DFT results

r²SCAN gives Mg-for-Ni substitution at the (110) twin interface in MnP-type NiSi (most stable site, one solute atom per 0.68 nm²) a distance between the magnesium solute and its closest silicon neighbor of 2.49 Å, a distance between the magnesium solute and its closest nickel neighbor of 2.60 Å, a Bader charge of the Mg solute of 1.60 e and an atomic volume of the Mg solute (Voronoi) of 13.6 Å³.